First-principles data

[PBEsol] Hf4ZrCN4 (I4mm) (remark: doubtful): mean density of states in a window of roughly ±0.4 eV centred on E_F = 0.257 states/eV per atom
[r2SCAN+rVV10] monoclinic Ni2 Te3 Ti1 (P2_1/m): mean density of states in a window of roughly ±0.4 eV centred on E_F = 0.764 states/eV per atom
[PBEsol] tetragonal Mg2 Y1 (I4_1/amd), zirconium substituting for yttrium (Zr_Y), 1 in 8: mean density of states in a window of roughly ±0.4 eV centred on E_F = 0.995 states/eV per atom
[r2SCAN+SOC] tetragonal Ga4 In1 Rh1 Y1 (P4/mmm), neutral indium on the rhodium site (In_Rh), 28-atom cell: mean density of states in a window of roughly ±0.4 eV centred on E_F = 0.333 states/eV per atom
[PBEsol] monoclinic Au9 Cu1 (P2/m): mean density of states in a window of roughly ±0.4 eV centred on E_F = 0.274 states/eV per atom, highest Γ-point phonon frequency of the simulation cell = 195.1 cm-1
[PBEsol] tetragonal ordered Ba0.5Ca0.5Au (P4/mmm): mean density of states in a window of roughly ±0.4 eV centred on E_F = 0.643 states/eV per atom
[r2SCAN+D3(BJ)] monoclinic zinc gallium selenide (Cm): mean density of states in a window of roughly ±0.4 eV centred on E_F = 0.109 states/eV per atom
[r²SCAN] Fe3Ge (Pm-3m), In substituting for Ge, 1 in 8: mean density of states in a window of roughly ±0.4 eV centred on E_F = 0.481 states/eV per atom, spin polarisation in the vicinity of the Fermi level = -6.63 %, total magnetic moment per cell = 59.71 Bohr magnetons, maximum local spin moment = 2.596 Bohr magnetons
[r2SCAN+SOC] HfPd14Ag (P4/mmm), neutral Pd vacancy (site 2 of 5), 32-atom cell: mean density of states in a window of roughly ±0.4 eV centred on E_F = 1.027 states/eV per atom
[vdW-DF2] triclinic C7 Cr3 Mo3 N5 W6 (P1): mean density of states in a window of roughly ±0.4 eV centred on E_F = 0.337 states/eV per atom
[HSE12s] YRu6P4 (P-6m2), neutral Ru vacancy (11-fold site), 33-atom cell: mean density of states in a window of roughly ±0.4 eV centred on E_F = 0.346 states/eV per atom
[vdW-DF2] Sc5SiSeS4 (C2/m): mean density of states in a window of roughly ±0.4 eV centred on E_F = 0.240 states/eV per atom
[HSE06] tetragonal Ca1 Cu6 Ge2 (P4/mmm): mean density of states in a window of roughly ±0.4 eV centred on E_F = 0.226 states/eV per atom
[PBEsol] cubic Co1 Ga1 Sc2 (Fm-3m), neutral cobalt-site vacancy (V_Co), 32-atom cell (remark: not the ground state): mean density of states in a window of roughly ±0.4 eV centred on E_F = 0.641 states/eV per atom, spin polarisation in the vicinity of the Fermi level = 2.82 %, total magnetic moment per cell = 2.029 Bohr magnetons, maximum local spin moment = 1.334 Bohr magnetons
[r2SCAN+SOC] triclinic Ir4 La1 Mo11 (P1), far pair (remark: doubtful: the cells may differ in a second way, such as a distortion that only some of them made, so their differences needn't come from the stated change): mean density of states in a window of roughly ±0.4 eV centred on E_F = 0.941 states/eV per atom
[HSE06] tetragonal B2 Ba1 Ir1 Rh1 (I-4m2), phosphorus substituting for boron (P_B), 1 in 10: mean density of states in a window of roughly ±0.4 eV centred on E_F = 0.202 states/eV per atom
[SOGGA] CsCl-type iron monosilicide, titanium substituting for silicon (Ti_Si), 1 in 16 (remark: doubtful: the average over energy may be far from the value at the Fermi level itself, and can even change the other way): mean density of states in a window of roughly ±0.4 eV centred on E_F = 0.499 states/eV per atom
[MS0] Ca2CuO3 (Immm): mean density of states in a window of roughly ±0.4 eV centred on E_F = 0.122 states/eV per atom
[N12] monoclinic Ag1 Au4 Sn1 (C2/m): mean density of states in a window of roughly ±0.4 eV centred on E_F = 0.273 states/eV per atom
[r²SCAN] trigonal Au2 Mg1 Y1 Zn2 (P-3m1), gallium substituting for zinc (Ga_Zn), 1 in 12: mean density of states in a window of roughly ±0.4 eV centred on E_F = 0.430 states/eV per atom
[HSE06] tetragonal As4 Ba2 Cu3 Mg1 (P-4m2), neutral carbon interstitial (C_i), 30-atom cell: mean density of states in a window of roughly ±0.4 eV centred on E_F = 0.209 states/eV per atom
[r²SCAN] Rh5Sn3 (Cmmm), Pt substituting for Rh (next to 6 Rh and 6 Sn), 1 in 20: mean density of states in a window of roughly ±0.4 eV centred on E_F = 0.468 states/eV per atom
[r²SCAN] monoclinic Si4 Ti3 Zr2 (P2_1/c), germanium substituting for silicon (Ge_Si) (next to 1 Si, 5 Ti and 3 Zr), 1 in 16: mean density of states in a window of roughly ±0.4 eV centred on E_F = 0.583 states/eV per atom
[PBEsol] tetragonal Cu1 Ni1 Zr4 (P4/mcc), neutral zirconium-site vacancy (V_Zr), 24-atom cell: mean density of states in a window of roughly ±0.4 eV centred on E_F = 1.102 states/eV per atom
[HISS] tetragonal Ca5 In1 (P4/mmm): mean density of states in a window of roughly ±0.4 eV centred on E_F = 0.675 states/eV per atom
[r²SCAN] trigonal Al2 C1 N1 Nb4 (P-3m1), antimony substituting for niobium (Sb_Nb) (next to 3 C), 6.25% Sb: mean density of states in a window of roughly ±0.4 eV centred on E_F = 0.387 states/eV per atom
[HSE06] cubic Ir1 Ti3 (Fm-3m), neutral iridium-site vacancy (V_Ir), 32-atom cell: mean density of states in a window of roughly ±0.4 eV centred on E_F = 0.916 states/eV per atom
[PBEsol] tetragonal Pd9 Ti2 Y1 (P4/mmm), copper substituting for palladium (Cu_Pd) (site 4 of 4), 1 in 18: mean density of states in a window of roughly ±0.4 eV centred on E_F = 0.258 states/eV per atom
[PBEsol] tetragonal Al4 Ir1 Pt3 Y2 (P-4m2), lanthanum substituting for yttrium (La_Y), 1 in 8: mean density of states in a window of roughly ±0.4 eV centred on E_F = 0.550 states/eV per atom
[PBEsol+SOC] rhombohedral Ag1 Ir1 Ni2 O6 (R3), cobalt substituting for nickel (Co_Ni) (3-fold site), 12.5% Co: mean density of states in a window of roughly ±0.4 eV centred on E_F = 0.764 states/eV per atom, total magnetic moment per cell = 6.529 Bohr magnetons, maximum local spin moment = 1.579 Bohr magnetons, maximum absolute m_orb over all atomic sites = 0.132 Bohr magnetons
[r²SCAN] monoclinic Co5 Nb6 Rh1 (C2/m): mean density of states in a window of roughly ±0.4 eV centred on E_F = 1.022 states/eV per atom
[r²SCAN] tetragonal Nb1 Ni8 Rh4 W3 (I4/mmm): mean density of states in a window of roughly ±0.4 eV centred on E_F = 0.949 states/eV per atom, ΔH_mix relative to WRhNi2 (P4/mmm) and NbRhNi2 (P4/mmm) = 2.982 meV per atom